| Compound | Symmetry | Case | Functional | Remark | Result |
|---|---|---|---|---|---|
| Ge–Si bond oxidation reaction between GeH₂(OH)-SiH₃ (cluster representation of SiGe) and the aqueous H₂O₂/HCl system | - | nonconcerted oxidation, 3 additional explicit H₂O, 1 M preformed etchant complex | PBE0-D3(BJ)/SMD//B3LYP-D4 | this method missed its lab check; the change with temperature is unreliable; ωB97M-V's barriers for Ge and SiGe are far above those from measured etch rates | log10 of the Eyring rate per bond in s⁻¹ (80 °C, 1 mol/L of preassociated etchant) -1.4 |
| polar orthorhombic HfO₂ | Pca2₁ | Ti-for-Hf substitution complexed with a H interstitial defect, charge -2, spin 1/2, about C1 symmetry, nucleus: Ti with 7 O at 2.08 to 2.47 Å, part of the defect and with the most spin | PBEsol on HSE06 geometries | transition-metal guests' couplings missed their lab check; much of the isotropic part may be the PAW potential's error; the electron may be partly the host's own; the orbital term is left out, and may be large | isotropic ⁴⁷Ti hyperfine coupling a 36.2 MHz |